Computed values

An O atom (bonded to 1 In, 1 Ga and 1 Zn at 1.87 to 2.11 Å) in a-InGaZnO4 model prepared by cooling at 270 K/ps (defect-free, quenched sample 5) was studied in LAK on r2SCAN geometries (remark: such values missed their lab check; a learned potential made the glass), where its ¹⁷O quadrupolar coupling constant C_Q equals 5.99 MHz.